First-principles data

Compound; Space group; Case; Method; Computed gap between the highest occupied and lowest unoccupied levels [eV]
Ga₄N₃As; Pm; neutral Ga vacancy defect (site 2 of 4), 32-atom cell; rev-vdW-DF2; 0.000